First-principles data

Compound  Functional  Remark  Result
WTeSe on ZrSeS  r2SCAN+rVV10 with HSE06 band edges  this method failed a lab check: barrier for holes  barrier height for holes going from ZrSeS to WTeSe -0.801 eV
HfSe3 on MoS2  r2SCAN+rVV10 with HSE06 band edges  this method failed a lab check: barrier for holes  barrier height for holes going from MoS2 to HfSe3 -0.520 eV